At the HSE level, Y7HoO12 (I212121) shows a lattice thermal conductivity in its best direction at 300 K by the Boltzmann equation in HSE06 of 10.42 W/(m K). According to r²SCAN, lanthanum tungsten nitride (R3c) has a lattice thermal conductivity in its best direction at 300 K by the Boltzmann equation in r2SCAN of 7.80 W/(m K). According to r²SCAN, from the Fermi surface, W3Nb5Na3K5O24 (P1) has a mean plasma frequency of 3.39 eV. At the r²SCAN+rVV10 level, barite-type barium selenate shows a formation energy of -1.93 eV/atom. When BaSeO4 (Pnma) is measured, the formation enthalpy is -280 kcal/mol (298 K). According to Boltzmann equation in the hybrid HSE06, with Ba's mass set to 24, Ga2BaSiSe6 (P1) (temperature: 300, mass of: Ba, mass: 24.0) has a share of the lattice thermal conductivity that is tunnelling between modes at 300 K by the Boltzmann equation in HSE06, with one element's mass changed of 14.66 %, a share of the heat-carrying phonons' scattering that is by four-phonon collisions at 300 K by the Boltzmann equation in HSE06, with one element's mass changed of 11.1 %, a free path beyond which half of the heat is carried at 300 K by the Boltzmann equation in HSE06, with one element's mass changed of 15.2 nm, a lattice thermal conductivity along a at 300 K by the Boltzmann equation in HSE06, with one element's mass changed of 0.86 W/(m K), a lattice thermal conductivity along b at 300 K by the Boltzmann equation in HSE06, with one element's mass changed of 0.88 W/(m K) and a lattice thermal conductivity along c at 300 K by the Boltzmann equation in HSE06, with one element's mass changed of 0.91 W/(m K). According to r²SCAN, Bi2NiMnO6 (P21/c) has a density of 9.06 g/cm³ and a cohesive energy of 4.44 eV/atom. At the HSE level, RbKSbF5 (Cmcm) shows a volume of 19.6 Å³/atom. According to r²SCAN, from the elastic constants, ordered BeSiAs1.5P0.5 (C2) has a longitudinal sound speed of a polycrystal of 6.83 km/s, a shear sound speed of a polycrystal of 4.23 km/s and a Debye temperature from the elastic constants of 523 K. At the r²SCAN+U level, double perovskite ReCoCa2O6 shows a shear modulus of 64 GPa and a Young's modulus of 168 GPa. According to r²SCAN, ordered Ga0.25Al0.75P (P-43m) has a volume of 20.5 Å³/atom. At the r²SCAN level, NiTb7I12 (R-3) shows a volume of 37.2 Å³/atom. At the r²SCAN, with a core hole level, SnSr6O8 (Fm-3m) (element: O) shows a mean O 1s binding energy with a core hole of 527.40 eV and a range of the O 1s binding energies over the sites of 0.07 eV. According to HSE, Mo2AlO6 (P42/mnm) has a formation energy of -2.22 eV/atom. According to strained cells' levels (r²SCAN, without spin-orbit coupling), BeCu2GeTe4 (I-4) has a holes' deformation potential of 2.1 eV. At the r²SCAN level, YIr3P (P4/nmm) shows a volume of 16.7 Å³/atom. According to r²SCAN, 3R-calcium digermanide has a density of 4.30 g/cm³, an energy above competing phases of -48 meV/atom, a cohesive energy of 3.84 eV/atom and a states at Fermi level of 0.15 per eV per atom.